Calculated properties

Compound	Space group	System	Functional	Remark	Result	experiment
ordered FeAl$_{1.5}$Ga$_{0.5}$	C2	(001) biaxial strain, ε = +1%	r²SCAN	-	min. optical phonon freq. at Γ (imag. as negative) 110.8 cm-1	-
Be5ZnO6	P31m	-	PBEsol	-	κ$_l$,avg (300 K) 46.32 W m⁻¹ K⁻¹; lattice contribution to the thermal conductivity normal to the c axis at 300 K 44.57 W m⁻¹ K⁻¹; lattice thermal conductivity κ$_L$ along c at 300 K 49.80 W m⁻¹ K⁻¹; mean phonon thermal conductivity κ$_{ph}$ at 300 K, excluding phonon-isotope scattering 48.07 W m⁻¹ K⁻¹	-
HfTiSi	P4/nmm	-	r2SCAN+SOC	-	cell volume per atom 17.1 A^3/atom	-
Mg$_2$Pd$_3$Ga	P-3m1	-	LDA	-	density of states within about 0.2 eV of the Fermi energy 0.398 states/eV per atom	-
MgCd$_2$Zn$_4$O$_7$	Cm	(001) biaxial strain, ε = -1%	HSE06	doubtful: two programs disagree under PBEsol	distance from O to its farthest first-shell neighbor 2.379 angstrom	-
ordered Sc$_2$Te$_{2.5}$Se$_{0.5}$	C2	-	OFR2	-	harmonic mean of the directional hole effective masses 0.205 m_e; alloy formation enthalpy from the R-3c parent compounds Sc$_2$Se$_3$ and Sc$_2$Te$_3$ 13.04 meV/atom	-
CdSnSiO$_5$	C2/c	under 16 GPa pressure	HSE06	-	distance from Si to its farthest first-shell neighbor 1.619 angstrom; (V − V$_0$)/V$_0$ -11.05 %	-
MnGe2I6	C2/m	-	SCAN+rVV10	-	largest single-site spin moment (m$_{max}$) 4.469 μ_B	-
carborundum	Cmmm	(001) biaxial strain, ε = +1.6%	r2SCAN+D3(BJ)	-	lattice parameter a 3.851 angstrom; lattice parameter b 9.780 angstrom; unit-cell parameter c 3.128 angstrom; theoretical density 2.260 g/cm^3; average nearest-neighbor distance 1.626 angstrom; minimum first-shell coordination distance d$_{min}$ of C 1.374 angstrom	unstrained SiC (hexagonal or cubic): density 3.217 g/cm³
BaZnH$_2$O$_2$At$_2$	Cm	-	LDA	-	E$_{form}$ -1.51 eV/atom	-
AgAuBr$_2$Cl$_2$	P-1	(001) biaxial strain, ε = -1.5%	r2SCAN+D3(BJ)	-	distance from Au to its farthest first-shell neighbor 2.458 angstrom; strain perpendicular to the (001) plane 1.678 %	-
ordered Hg$_{0.25}$Zn$_{0.75}$S	P-4m2	-	PET-OMAD-S (machine-learned potential)	-	cell volume per atom 20.6 A^3/atom	-